At the hybrid DFT (HSE06) level, Y₃LuS₄Te₂ (C2, #5) (remark: doubtful: it includes the strain energy of another functional's geometry) shows an energy of mixing from Lu2S2Te and Y2S2Te in the Immm structure of 0.680 meV/atom.
According to DFT (r2SCAN), the point defect V_W⁰ (site 2 of 2) in TiW₂NbO₈ (Pmmm, #47) (36 atoms per supercell) has a density of states within about 0.4 eV of the Fermi level of 0.420 states/eV per atom.
At the DFT (r2SCAN) level, ordered In₀.₄Ga₀.₆Sb (F222, #22) shows a lattice constant a of 3.158 Å, a lattice constant b of 7.944 Å and a lattice constant c of 40.05 Å.
At the vdW-DF2 level, a neutral Ge interstitial in Ge3Si2 (Imm2) (30-atom cell) shows a theoretical widest gap near the Fermi level of 0.433 eV and a theoretical gap between filled and empty levels of 0.000 eV. When Si0.4Ge0.6 (alloy, amorphous) is measured, the optical gap is 1.53 eV (film, hydrogenated (about 10 at.% H), E04 gap (absorption 10^4 cm-1), photothermal deflection spectroscopy).